TlReS4 (I4_1/amd, No. 141), external pressure of 1 GPa / revTPSS / directional harmonic mean hole mass ⟨1/mh*⟩⁻¹: 0.616 m_e
yttrium scandate (P3m1, No. 156) / MACE-MPA-0+D3(BJ) (machine-learned potential) / formation energy from the elements: -3.69 eV per atom
Pd3Ir (Pm-3m, No. 221) / r²SCAN / calculated energy band gap: 0.00 eV
ordered Hf0.5Zr0.5Se2 (P-4m2, No. 115) / MACE-MPA-0+D3(BJ) (machine-learned potential) / formation energy from the elements: -1.08 eV per atom
ordered PbZr0.5Ti0.5O3 (P4mm, No. 99) / GGA-PBE (remark: doubtful) / c: 8.909 angstrom
Sc2Ge2Te5 (P-3m1), +2.4% biaxial strain in the (0001) plane / HSE03 / calculated minimum direct band gap: 0.915 eV
InGa3N3As (P3m1, No. 156) / GFN1-xTB (tight binding) / atomic volume: 16.3 Å³/atom
GaAsP2, 2D sheet, ε = +1.5% along the shortest lattice translation, zero transverse strain / r²SCAN (remark: doubtful) / ionization potential: 5.99 eV
CoRu (Cmcm, No. 63) / GGA-PBEsol / near-Fermi-level density of states (DOS, window half-width ≈ 0.2 eV): 1.266 states/eV per atom / shear modulus (VRH average): 154.2 GPa / VRH Young's modulus: 398.1 GPa / Hill-averaged Poisson ratio: 0.291 / polycrystalline longitudinal sound velocity: 6.781 km s⁻¹ / aggregate shear-wave velocity VS: 3.681 km s⁻¹
CoRuNi2Ge4 (Pm, No. 6) / MACE-MPA-0 (machine-learned potential) / bulk modulus K: 137 GPa
AuAgGa2 (Fm-3m), on the lattice of AuScGa2 / MACE-MPA-0 (machine-learned potential) / lowest ω_opt(Γ) (< 0 if imaginary): 55.27 cm⁻¹
thorium digermanide (I4_1/amd, No. 141), biaxially strained by -0.75% in the (001) plane / revTPSS / near-Fermi-level density of states (DOS, window half-width ≈ 0.2 eV): 0.505 states/eV per atom
ordered GeS0.5Se0.5, 2D sheet, in-plane strain: +0.5%, biaxial / GGA-PBEsol (remark: without LO-TO splitting) / ω_max(Γ): 313 cm⁻¹
ordered Sn0.5Si0.5O2 (Ima2, No. 46) / LDA / formation energy from the elements: -2.27 eV per atom
K2ScTa2O8 (P4/mmm, No. 123) / GGA-PBE / formation energy from the elements: -2.31 eV per atom
NaMgSb (P4/nmm, No. 129), biaxially strained by -2.4% in the (001) plane / GGA-PBE / lowest ω_opt(Γ) (< 0 if imaginary): 73.24 cm⁻¹